Calculated properties

Within ωB97M-V//ωB97X-D3(BJ), the F⁻ + BH⁺ ion-pair channel of gas-phase BHF under electron impact (remark: not checked against measurements) is found to have a thermochemical threshold energy at 0 K of 12.69 eV.
Within RPBE//rev-vdW-DF2, Pt5P2 (space group C2/c, monoclinic) (remark: not checked against measurements) is found to have an energy of formation (from solid Pt and black phosphorus) of -0.39 eV/atom.
MoOF4* dissociation to MoF4* + O* at the (321) surface of molybdenum was studied in optB88-vdW//rev-vdW-DF2 (remark: this method puts whole depositions too far uphill), where its reaction energy (each species adsorbed separately) equals -1.05 eV.
Within ωB97M-V//ωB97X-D3(BJ), gaseous Nb(OMe)3⁻ (doublet, anion of: trimethoxoniobium) is found to have an electronic energy of the quartet relative to the doublet of 0.22 eV.
an interstitial H atom near the interface of Al2O3 with Al0.25Ga0.75N(0001) (5.0 Å into the Al0.25Ga0.75N from interface 2, the N face, (000-1), of Al0.25Ga0.75N against Al2O3, bonded to 1 Ga + 1 N at charge +1, bonded to 1 Al + 2 Ga at charge -1) was studied in HSE06 (remark: one site in one model; a metastable level; this method missed its lab check), where its vertical level above valence band of Al0.25Ga0.75N (charge 0 to -1) equals 3.28 eV, its relaxation energy after the vertical transition (charge 0 to -1) equals 1.23 eV, its vertical level above valence band of Al0.25Ga0.75N (charge -1 to 0) equals 1.04 eV, its relaxation energy after the vertical transition (charge -1 to 0) equals 1.01 eV and its mass-weighted displacement ΔQ between the charge states (0/-1) equals 2.1 amu^½ Å.
the gas-phase dissociative electron attachment e⁻ + ZnEt(NCO) → ZnEt + NCO⁻ was studied in PBE0-D3(BJ)//ωB97X-D3(BJ) (remark: not checked against measurements), where its thermochemical threshold energy at 0 K equals 1.06 eV.
Within r2SCAN+rVV10//rev-vdW-DF2, the reaction SiBrI2* → SiI2* + Br* on Si-terminated NbSi2(10-12) (remark: not checked against measurements; the surface itself rearranges) is found to have a reaction energy (each species adsorbed separately) of -0.79 eV.
Within r2SCAN+rVV10, polar orthorhombic (Pca21) Hf0.5Zr0.5O2 with La on 6.25% of the cation sites, Si on 3.12% of the cation sites and compensating vacancies on 1.56% of the O sites (stress-free, one quasi-random Zr15Hf14La2SiO63 cell) is found to have an effective coordination number of Si of 4.0, a mean bond length of Si of 1.660 Å, an effective coordination number of O of 3.1 and a mean bond length of O of 2.109 Å.
Within r2SCAN, the substitutional In-Pt pair (both on Cu sites) in Cu (space group Fm-3m, cubic) (108-atom host supercell) is found to have a In-Pt distance (in the most stable configuration found) of 2.66 Å.
Substitutional gold complexed with carbon at an interstitial site in Si-I (charge 0, spin 3/2, about Cs symmetry, nucleus: Si with 3 Si at 2.34 to 2.35 Å and 1 Au at 2.49 Å, 5.06 Å from the atom with the most spin, mean of 2 alike) was studied in PBEsol on HSE06 geometries (remark: a state with opposed spins is lower; the ground state is unsure; not a gapped ground state in this method), where its net spin on the atom (in its Voronoi cell) equals 0.203 electrons.
Within HSE06, Co on N's site in free-standing monolayer h-BN (remark: such values missed their lab check) is found to have a transition level above valence band (+1/0) of 1.39 eV, a transition level relative to the vacuum level (+1/0) of -5.18 eV, a transition level above valence band (0/-1) of 4.86 eV and a transition level relative to the vacuum level (0/-1) of -1.71 eV.
An O atom (bonded to 3 Ga; 3.72 Å from the defect) at an O vacancy holding one H (charge -1; as H on metal; the missing O was bonded to 3 Ga; nearest metals Ga at 1.7 Å, Ga at 1.9 Å, Ga at 2.2 Å, Ga at 2.7 Å and Ga at 3.2 Å) in amorphous-phase Ga2O3 was studied in r2SCAN (remark: such values missed their lab check; a learned potential made the glass; metals trap two of the electrons, and in HSE06 such forms are almost never as stable as charge +1), where its quadrupole coupling C_Q of ¹⁷O equals 7.39 MHz and its field-gradient asymmetry η equals 0.28.
Within r2SCAN+rVV10, monoclinic (P21/c) HfO2 with Sb on 18.8% of the cation sites and compensating vacancies on 4.69% of the O sites (stress-free, one quasi-random Hf26Sb6O61 cell) is found to have a density of 9.278 g/cm³ and an effective polar phonon frequency of 309 cm-1.
Within PBEsol, a rutile cell of 8 TiO2 formula units in which hafnium replaces 1 of the titanium atoms ((101) film coherently strained to RuO2, space group P-1, ideal rutile axes, single domain, T = 0 K, constant strain) (remark: the same calculation in r2SCAN+rVV10 missed its lab check; a very soft mode makes the permittivity uncertain normal to the film; for one orientation of the dopants; undoped rutile TiO2 comes out much too soft) is found to have a lowest principal static permittivity of 114, a middle principal static permittivity of 135 and a highest principal static permittivity of 550.
Within a mean-field microkinetic model on optB88-vdW//rev-vdW-DF2 (worse than guessing on published processes), thermal ALD of Ir on Ir(111) from IrCp(CO)2, then (CH3)2NNH2 (doses: 10 Pa for 2 s then 100 Pa for 10 s, with 5 s purges) (remark: this model missed its lab check; the precursor already loosens a ligand as it lands; the model has no sink for the precursor's carbon, so any that stays limits growth; no growth of Ir, with solid C favoured; that may be false, as this functional puts deposition too far uphill) is found to have a net Ir growth per cycle (100 °C) of 0.00 atoms/nm², a net Ir growth per cycle (200 °C) of 0.00 atoms/nm², a net Ir growth per cycle (300 °C) of 0.00 atoms/nm² and a net Ir growth per cycle (400 °C) of 0.00 atoms/nm².
Ba-doped polar orthorhombic ZrO2 (Pca2₁) with Ba on 3.12% of cation sites and charge-compensating vacancies on 1.56% of O sites (biaxially strained (+1%) (111) film, one Zr31BaO63 special quasi-random supercell, monodomain state, direction 1 the long axis and direction 3 the polar axis, with P measured from fluorite) was studied in r2SCAN+rVV10 (remark: not checked against measurements), where its elastic constant C11 equals 326 GPa, its elastic constant C22 equals 344 GPa, its elastic constant C33 equals 349 GPa, its elastic constant C23 equals 111 GPa, its elastic constant C13 equals 93 GPa and its elastic constant C12 equals 118 GPa.
Within r2SCAN, an O atom (bonded to 4 In; to 3 In without the defect; 3.99 Å from the defect) at interstitial H (charge -1; as H on metal; nearest metals In at 1.8 Å, In at 2.1 Å, Ga at 2.9 Å, In at 3.0 Å and Ga at 3.4 Å) in amorphous 2:3:1 indium-gallium-zinc oxide (remark: such values missed their lab check; a learned potential made the glass; usually not the lowest form at this charge; the sign means little, as η is near 1) is found to have a quadrupole coupling C_Q of ¹⁷O of -2.78 MHz and a field-gradient asymmetry η of 0.97.
Ti solute atom at an In lattice site near the I1 SF on (0001) of InN (space group P63mc, hexagonal) (defect charge of +1) was studied in r2SCAN (remark: not checked against measurements), where its segregation energy (on the site nearest the fault plane, negative if bound, from the side of the polar fault on which the guest's energy is lower) equals 0.049 eV and its segregation energy (on the lowest site near the fault, negative if bound, from the side of the polar fault on which the guest's energy is lower) equals 0.004 eV.
dissociative electron attachment to gas-phase SiHFBrI yielding SiFBrI⁻ + H was studied in B2GP-PLYP-D3(BJ)//ωB97X-D3(BJ) (remark: not checked against measurements), where its thermochemical threshold energy at 0 K equals 0.73 eV.
Cleavage on the (10-11) plane of SiC (space group P63mc) (4H polytype, cut between atomic planes 0.48 Å apart, with Si outermost on one side and C on the other) was studied in PBEsol on rescaled r2SCAN geometries (remark: not checked against measurements), where its peak traction (in rigid separation, estimated at r2SCAN's peak opening) equals 62.5 GPa.
the reaction Ru(dmpd)2* + H* → Ru(dmpd)* + Hdmpd* on Ru(0001) precovered with 10.1 H per nm² (1.59 nm² cell, Hdmpd: 2,4-dimethyl-1,3-pentadiene, dmpd: 2,4-dimethylpentadienyl) was studied in RPBE//rev-vdW-DF2 (remark: the search may have missed a lower arrangement of the layer; the path may rise further; the barrier may be too low, as DFT didn't follow the whole path; a lower path may have been missed; only an estimate, as no saddle converged), where its activation barrier from the separately adsorbed reactants equals 1.41 eV.
Within PBE0-D3(BJ)//ωB97X-D3(BJ), the gas-phase dissociative electron attachment e⁻ + SeHBr → SeBr⁻ + H (remark: not checked against measurements) is found to have a thermochemical threshold energy at 0 K of 0.54 eV.
A tantalum-for-zinc substitution in ZnInGaO4 (space group R3m, rhombohedral) (ordered host, 1×10²⁰ defects per cm³ in charge state +3, excluding free-carrier scattering) was studied in r2SCAN + T-matrix and Boltzmann transport (remark: this method missed its lab check on dopants that give free carriers; the defect's scattering is probably a little low; the real, disordered material conducts heat much less well), where its mean phonon-defect scattering rate from the force-constant change alone (0.5 THz) equals 0.094 ns⁻¹, its mean phonon-defect scattering rate from the force-constant change alone (1 THz) equals 1.8 ns⁻¹, its mean phonon-defect scattering rate from the force-constant change alone (1.5 THz) equals 16 ns⁻¹, its mean phonon-defect scattering rate from the force-constant change alone (2 THz) equals 190 ns⁻¹, its mean phonon-defect scattering rate from the force-constant change alone (3 THz) equals 69 ns⁻¹ and its mean phonon-defect scattering rate from the force-constant change alone (4 THz) equals 88 ns⁻¹.
Within PBE0-D3(BJ)/SMD//B3LYP-D4 with 12 explicit outer waters, the aqueous ligand exchange [VO(H2O)5]²⁺ + F⁻ → [VOF(H2O)4]⁺ + H2O (remark: the same calculation in ωB97M-V/SMD missed its lab check; the method's mean absolute error on like measurements is 2.2 log units; a structure keeps a stray imaginary mode) is found to have a log10 of the binding constant at 25 °C of 5.2.
A carbon-for-selenium substitution in 2H-MoSe2 (using elemental reference phases for the atomic chemical potentials) was studied in rev-vdW-DF2 with HSE06 band edges (remark: not checked against measurements), where its formation energy with Fermi level in mid gap equals 3.24 eV and its most stable charge with Fermi level in mid gap equals 0.00 e.
Al on Si's site in HfSiO4 (space group I41/amd) (net spin 1 μB at charge 0 and 0 μB at charge -1) was studied in HSE06 (remark: the same atoms are lower as another defect; the carrier changes its orbital on the way; from an extrapolated curve; such barriers missed their lab check, and real ones can be far lower), where its classical capture barrier from the configuration-coordinate curves (hole capture at charge -1) equals 0.04 eV and its Marcus capture barrier (hole capture at charge -1) equals 0.06 eV.
the gas-phase dissociative electron attachment e⁻ + SnBr2 → SnBr⁻ + Br was studied in ωB97M-V//ωB97X-D3(BJ) (remark: not checked against measurements), where its thermochemical threshold energy at 0 K equals 1.87 eV.
Within PBEsol, the band of the bend of OH bonded to two Al (the highest in wavenumber of 3 such; 5 modes per cell) at the reacting site before the step O-H* + MoCl5 → O-MoCl4* + HCl on hydroxylated α-Al2O3(0001), with 15.3 bridging OH per nm² (1.4 nm² cell) (remark: not checked against measurements) is found to have an infrared intensity (per cell, field normal to the surface) of 54 km/mol.
Within r2SCAN+rVV10, RuO4 adsorbed on a full inhibitor layer of 2,2,6,6-tetramethyl-3,5-heptanedione (enol) (bound by Hthd + NH2* → C11H19O2* + NH3; 1.7 per nm²) on a-Si3N4 with an areal density of 4.3 per nm² for NH2 and 4.3 per nm² for NH (slab cell with a surface area of 1.16 nm²) (remark: not checked against measurements; its electronic state is in doubt; one patch of a glass that a learned potential made; the slab has a lower form) is found to have a molecular adsorption energy (negative if bound) of -0.55 eV.
Within r2SCAN + dilute-defect thermodynamics, a silicon-on-palladium antisite in PdSi (space group Pnma, orthorhombic) (remark: not checked against measurements) is found to have an effective formation energy at low temperature (stoichiometric crystal) of 1.39 eV.
a near-interface H interstitial at coherently strained Al0.25Ga0.75N on GaN(0001) (2.5 Å into the Al0.25Ga0.75N from interface 1, the Ga face, (0001), of GaN against Al0.25Ga0.75N, bonded to 1 Ga + 1 N at charge +1, bonded to 1 Al + 2 Ga at charge -1) was studied in HISS (remark: one site in one model; shallow levels aren't counted; its depth differs with its charge), where its stable charge with the Fermi level at the VBM of GaN equals 1 e and its stable charge with the Fermi level at the CBM of GaN equals -1 e.
Within transition-state theory on r2SCAN+rVV10, the reaction O-H* + SiMe2(tBu)(NMe2) → O-SiMe2(tBu)* + HNMe2 (SiMe2(tBu)(NMe2) = (tert-butyl)(dimethylamino)dimethylsilane) on amorphous SiO2 surface with an OH density of 4.1 nm⁻² (surface cell area 1.45 nm², p = 10 Pa) (remark: this method missed its lab check on sticking probabilities; a lower path may exist; one patch of a glass that a learned potential made; the slab has a lower form) is found to have a log10 of the net rate per site in s⁻¹, ignoring competing reactions (150 °C) of -1.4, a log10 of the net rate per site in s⁻¹, ignoring competing reactions (250 °C) of -1.8, a log10 of the net rate per site in s⁻¹, ignoring competing reactions (350 °C) of -2.0 and a log10 of the net rate per site in s⁻¹, ignoring competing reactions (450 °C) of -2.2.